DFT results

formula & system & method & remark & result \\
\hline
bare WC(0001), ending in W & etch step CH3F(g) → CH2 (on 3 W) + F (on 1 W) + H (on 3 W) (CH3F breaking its C-F bond), in-plane supercell area: 0.88 nm2 & rev-vdW-DF2//r2SCAN+rVV10 & not checked against measurements & binding energy of the reactant on the surface before reaction (negative if bound) -0.35 eV; reaction energy relative to the separated reactants -2.63 eV \\
Si(111), with one OH on each top Si atom & reaction O-H* + MoO2Cl2 → O-MoO2Cl* + HCl (first ligand exchange), 1.15 nm² cell & HSE06-D3(BJ)//r2SCAN+rVV10 & not checked against measurements & pre-reaction adsorption energy, negative when bound -1.01 eV; reaction energy after desorption of the gaseous product, relative to the separated reactants -0.52 eV; reaction energy to the adsorbed product state, referenced to the separated reactants, before desorption -0.86 eV; energy needed to release the adsorbed product into the gas phase 0.34 eV \\
hydroxylated monoclinic ZrO2(-111), with 4.5 bridging OH per nm² & reaction O-H* + SiH(NMe2)3 → O-SiH(NMe2)2* + HNMe2 (first ligand exchange), 1.33 nm² cell & ωB97M-V//r2SCAN+rVV10 & not checked against measurements; a more strongly bound state lies off this path & pre-reaction adsorption energy, negative when bound -1.11 eV \\
otherwise hydrogen-covered silicon (110) surface & reaction Si2H6(g) → SiH3* + SiH3* (dissociative adsorption; SiH3 goes to the Ge atom and SiH3 to the Si atom) at two bonded surface atoms (bare Si and bare Ge), 1.25 nm² simulation cell & HSE06-D3(BJ)//r2SCAN+rVV10 with a CCSD(T) cluster correction & not checked against measurements & pre-reaction adsorption energy, negative when bound -0.47 eV; reaction energy from separated reactants to product -2.42 eV \\
α-phase Al2O3(0001) surface after hydroxylation, with an areal density of bridging OH of 15.3 nm⁻² & reaction O-H* + Hf(OtBu)4 → O-Hf(OtBu)3* + tBuOH (first ligand exchange), 1.37 nm² simulation cell & rev-vdW-DF2//r2SCAN+rVV10 & not checked against measurements & pre-reaction adsorption energy, negative when bound -1.45 eV; reaction energy after desorption of the gaseous product, relative to the separated reactants -1.18 eV; best-site reaction energy including product desorption, from separated reactants to separated products (best of the sites found) -1.62 eV; reaction energy to the adsorbed product state, referenced to the separated reactants, before desorption -1.64 eV; energy needed to release the adsorbed product into the gas phase 0.46 eV \\
(0001) face of ruthenium with 0.25 monolayer of atomic oxygen in a (2×2) superstructure on threefold hcp sites & reaction N2H4 → NHNH2* + H* (dissociative adsorption), 1.01 nm² simulation cell & r2SCAN+rVV10 & not checked against measurements & pre-reaction adsorption energy, negative when bound -1.83 eV; reaction energy from separated reactants to product -1.37 eV; E_rxn at the most stable site found (product vs. separated reactants) -2.33 eV \\
SiO2 (amorphous, free surface OH: 1.4 nm⁻²) & etch step (*O)3Si(OH) + HCl(g) → (*O)3SiCl + H2O(g) (HCl replacing OH), surface Si with pre-reaction bonds to O of 1.62, 1.63, 1.65 and 1.66 Å, of which the 1.62 Å one breaks, lateral cell area 1.45 nm² & HSE06-D3(BJ)//r2SCAN+rVV10 & not checked against measurements; one patch of a glass that a learned potential made; one site of one small amorphous model; the surface is metastable, as it has a lower form & initial-state adsorption energy Ead (negative for binding) -0.39 eV; relative energy of the separated products (separated reactants = 0) 0.07 eV; E(adsorbed products) − E(separated reactants) 0.03 eV; energy required to desorb the volatile reaction product 0.04 eV \\
otherwise H-covered 4H-SiC(0001) with bilayer steps & reaction SiHCl3(g) → SiCl3* + H* (dissociative adsorption; SiCl3 goes to the C atom and H to the Si atom) at an atom of a step's edge and the lower terrace's nearest (bare C and bare Si), 2.62 nm² cell & RPBE//r2SCAN+rVV10 & not checked against measurements & pre-reaction adsorption energy, negative when bound 0.21 eV; reaction energy from separated reactants to product -1.33 eV \\
HfF4(100) & ligand transfer F* + SiCl4 → Cl* + SiFCl3, which hands Cl to a top Hf atom (originally bonded to 6 F), in-plane supercell area: 1.52 nm2 & RPBE//r2SCAN+rVV10 & not checked against measurements & binding energy of the reactant on the surface before reaction (negative if bound) 0.64 eV; ΔEr from isolated reactants to desorbed products -0.10 eV; reaction energy to the adsorbed products, referenced to the separated reactants, excluding desorption 0.83 eV; energy of the desorbed gaseous product relative to its adsorbed state -0.93 eV \\
(0001) surface of β-Si3N4 covered by 6.0 NH2 and 6.0 NH per nm² & reaction N-SiCl3* + NH3 → N-SiCl2(NH2)* + HCl (co-reactant's ligand exchange; following N-H* + SiCl4 → N-SiCl3* + HCl; the grafted Si is bonded to one NH of the surface), 1.50 nm² simulation cell & HSE06-D3(BJ)//r2SCAN+rVV10 & not checked against measurements & pre-reaction adsorption energy, negative when bound -0.33 eV; reaction energy after desorption of the gaseous product, relative to the separated reactants 0.32 eV; reaction energy to the adsorbed product state, referenced to the separated reactants, before desorption -0.86 eV; energy needed to release the adsorbed product into the gas phase 1.17 eV \\
otherwise H-covered GaN(0001) & reaction NH3(g) + C2H5* → NH2* + C2H6(g) (exchange with a surface group; the molecule's H atom bonds to the surface group's C atom, and the rest of the molecule stays on the surface) at a surface Ga atom, H on three top atoms in four, a neighbouring Ga bears H, 1.05 nm² cell & RPBE//r2SCAN+rVV10 & not checked against measurements & pre-reaction adsorption energy, negative when bound -1.15 eV; reaction energy after desorption of the gaseous product, relative to the separated reactants -0.87 eV; reaction energy to the adsorbed product state, referenced to the separated reactants, before desorption -0.60 eV; energy needed to release the adsorbed product into the gas phase -0.27 eV \\
fluorinated (-111)-oriented slab of monoclinic HfO2 with 18.3 × 10¹⁴ fluorine atoms per cm² & ligand transfer F* + AlCl3 → Cl* + AlFCl2, which hands Cl to a top Hf atom (originally bonded to 5 F and 3 O), in-plane supercell area: 1.31 nm2 & ωB97M-V//r2SCAN+rVV10 & not checked against measurements; the starting site has a lower form; the surface is metastable, as it has a lower form & binding energy of the reactant on the surface before reaction (negative if bound) -1.46 eV \\
clean Cu(111) & etch step HBr(g) → Br (on 3 Cu) + H (on 3 Cu) (HBr breaking its H-Br bond), in-plane supercell area: 0.88 nm2 & RPBE//r2SCAN+rVV10 & not checked against measurements & binding energy of the reactant on the surface before reaction (negative if bound) 0.18 eV; reaction energy relative to the separated reactants -0.92 eV \\
a-InGaZnO4 surface, no adsorbates & etch step HCl(g) → Cl (on 2 Zn) + H (on 1 O) (HCl splitting its H-Cl bond, starting over Ga and O), in-plane supercell area: 1.16 nm2 & rev-vdW-DF2//r2SCAN+rVV10 & not checked against measurements; one patch of a glass that a learned potential made & binding energy of the reactant on the surface before reaction (negative if bound) -0.40 eV; reaction energy relative to the separated reactants -2.28 eV \\
otherwise H-passivated Ge(001)-2×1 surface & reaction Ge2H6(g) → GeH3* + GeH3* (dissociative adsorption) at the two atoms of one dimer (bare Ge and bare Ge), 2.56 nm² simulation cell & rev-vdW-DF2//r2SCAN+rVV10 & not checked against measurements & pre-reaction adsorption energy, negative when bound -0.49 eV; E_rxn at the most stable site found (product vs. separated reactants) -1.76 eV \\
hydroxylated β-Ga2O3(010), with 5.8 terminal OH and 5.8 bridging OH per nm² & reaction O-H* + Hf(NEtMe)4 → O-Hf(NEtMe)3* + HNEtMe (first ligand exchange), 1.37 nm² cell & HSE06-D3(BJ)//r2SCAN+rVV10 & not checked against measurements & pre-reaction adsorption energy, negative when bound -1.65 eV; reaction energy after desorption of the gaseous product, relative to the separated reactants -1.62 eV; best-site reaction energy including product desorption, from separated reactants to separated products (best of the sites found) -2.24 eV; reaction energy to the adsorbed product state, referenced to the separated reactants, before desorption -2.34 eV; energy needed to release the adsorbed product into the gas phase 0.71 eV \\
clean Si(001)-(2×1) with one subsurface Sb atom just below the reaction site & reaction SiH2Cl2(g) → SiHCl2* + H* (dissociative adsorption) at the two atoms of one dimer (bare Si and bare Si), 2.36 nm² simulation cell & HSE06-D3(BJ)//r2SCAN+rVV10 & not checked against measurements; its electronic state is in doubt & pre-reaction adsorption energy, negative when bound -0.57 eV; reaction energy from separated reactants to product -2.33 eV \\
H-passivated In0.5Ga0.5P(001) with a 2×2 reconstruction & reaction Mg(C5H5)2(g) + H* → MgC5H5* + C5H6(g) (exchange with a surface group; the molecule's C atom bonds to the surface group's H atom, and the rest of the molecule stays on the surface) at a surface P atom, dimers with one H each, 1.28 nm² simulation cell & ωB97M-V//r2SCAN+rVV10 & not checked against measurements; one random arrangement of the alloy & pre-reaction adsorption energy, negative when bound -1.04 eV; reaction energy after desorption of the gaseous product, relative to the separated reactants 0.10 eV; reaction energy to the adsorbed product state, referenced to the separated reactants, before desorption -0.31 eV; energy needed to release the adsorbed product into the gas phase 0.41 eV \\
diamond(111), with one H on each top C atom & reaction C-H* + MoO2Cl2 → C-MoO2Cl* + HCl (ligand exchange on a hydrogen-ended surface), 0.88 nm² simulation cell & HSE06-D3(BJ)//r2SCAN+rVV10 with a ωB97M-V cluster correction & not checked against measurements; its electronic state is in doubt & pre-reaction adsorption energy, negative when bound -0.36 eV \\
hydroxylated MgO(111) with a bridging OH surface density of 13.1 per nm² & reaction O-H* + MgCp2 → O-Mg(C5H5)* + CpH (first ligand exchange), 0.91 nm² simulation cell & ωB97M-V//r2SCAN+rVV10 & not checked against measurements & pre-reaction adsorption energy, negative when bound -1.50 eV; reaction energy after desorption of the gaseous product, relative to the separated reactants -0.89 eV; reaction energy to the adsorbed product state, referenced to the separated reactants, before desorption -1.29 eV; energy needed to release the adsorbed product into the gas phase 0.40 eV \\
H-passivated GaP(001) with a 2×2 reconstruction & reaction GaCH3(g) + H* → GaH(CH3)* (insertion in a surface bond) at a surface P atom, dimers with one H each, 1.18 nm² simulation cell & r2SCAN+rVV10 & not checked against measurements & pre-reaction adsorption energy, negative when bound -0.89 eV; reaction energy from separated reactants to product -1.81 eV \\
AlN(10-10), with one F on each top Al and one H on each top N & etch step *AlF + HF(g) → *AlF-F + H (on 1 N) (HF splitting its H-F bond), 0.93 nm² cell & rev-vdW-DF2//r2SCAN+rVV10 & not checked against measurements & initial-state adsorption energy Ead (negative for binding) -0.46 eV; product energy relative to the separated reactants 0.17 eV \\
hydroxylated wurtzite ZnO(0001) with 5.6 bridging OH/nm² & reaction O-H* + SnI4 → O-SnI3* + HI (first ligand exchange), 1.08 nm² simulation cell & RPBE//r2SCAN+rVV10 & not checked against measurements; the polar slab has an unscreened field & pre-reaction adsorption energy, negative when bound -0.98 eV; reaction energy after desorption of the gaseous product, relative to the separated reactants 0.26 eV; reaction energy to the adsorbed product state, referenced to the separated reactants, before desorption 0.53 eV; energy needed to release the adsorbed product into the gas phase -0.26 eV \\
α-AlF3(01-12) at its sixfold-coordinated site & ligand transfer F* + SiCl3(CH3) → Cl* + SiFCl2(CH3), which hands Cl to a top Al atom (originally bonded to 6 F), in-plane supercell area: 1.92 nm2 & ωB97M-V//r2SCAN+rVV10 & not checked against measurements & binding energy of the reactant on the surface before reaction (negative if bound) -0.84 eV; ΔEr from isolated reactants to desorbed products -0.19 eV; reaction energy to the adsorbed products, referenced to the separated reactants, excluding desorption -1.47 eV; energy of the desorbed gaseous product relative to its adsorbed state 1.28 eV \\